Computed values

DFT-r2SCAN gives HfRh3B in Pm-3m (remark: −1.19 eV on another face) a hydrogen adsorption energy calculated with the r²SCAN functional of -0.512 eV.

DFT-r2SCAN gives the (001) surface of Cu6ZnAl6 in Immm (slab: large) a hydrogen adsorption energy calculated with the r²SCAN functional of -0.393 eV.

DFT-r2SCAN predicts that the (001) facet of Ti5Zn2Al in P4/mmm (slab: large) has a hydrogen adsorption energy calculated with the r²SCAN functional of -1.066 eV.

DFT-r2SCAN gives the (010) facet of Mn4FeGe in Cmmm a hydrogen adsorption energy calculated with the r²SCAN functional of -0.45 eV, a nitrogen adsorption energy calculated with the r²SCAN functional of -1.99 eV and a r2SCAN adsorption energy of H relative to that of N of 1.55 eV.

DFT-r2SCAN gives the (001) facet of Zr2AlSi in Amm2 a hydrogen adsorption energy calculated with the r²SCAN functional of -0.705 eV.

DFT-r2SCAN predicts that the (311) facet of Ni2InO4 in Fd-3m has a hydrogen adsorption energy calculated with the r²SCAN functional of -1.61 eV, an oxygen adsorption energy calculated with the r²SCAN functional of 1.83 eV and a r2SCAN adsorption energy of H relative to that of O of -3.43 eV.

DFT-r2SCAN gives the (110) surface of ZnV2O4 in Fd-3m (slab: large) a hydrogen adsorption energy calculated with the r²SCAN functional of -0.81 eV, a nitrogen adsorption energy calculated with the r²SCAN functional of 0.92 eV and a r2SCAN adsorption energy of H relative to that of N of -1.735 eV.

DFT-r2SCAN gives the (11-20) facet of Y6MnBi2 in P-62m a hydrogen adsorption energy calculated with the r²SCAN functional of -1.07 eV, a *CH3 adsorption energy ΔE from r2SCAN of -0.24 eV and a r²SCAN adsorption energy difference ΔE_H − ΔE_CH3 of -0.83 eV.

DFT-r2SCAN gives the (111) facet of FeGa3 in P42/mnm a hydrogen adsorption energy calculated with the r²SCAN functional of -0.62 eV.

DFT-r2SCAN predicts that the (100) surface of rock-salt YTe in Fm-3m (slab: large) has a hydrogen adsorption energy calculated with the r²SCAN functional of -0.02 eV.

DFT-r2SCAN predicts that the (01-15) facet of Fe3O2(O2)3 in R-3m has a hydrogen adsorption energy calculated with the r²SCAN functional of -1.62 eV.

DFT-r2SCAN gives the (110) facet of ordered CoGa0.5Al0.5 in P4/mmm a hydrogen adsorption energy calculated with the r²SCAN functional of -0.69 eV, an oxygen adsorption energy calculated with the r²SCAN functional of -0.66 eV and a r2SCAN adsorption energy of H relative to that of O of -0.03 eV.

DFT-r2SCAN gives the (001) surface of TbFeSi in P4/nmm a hydrogen adsorption energy calculated with the r²SCAN functional of -0.15 eV.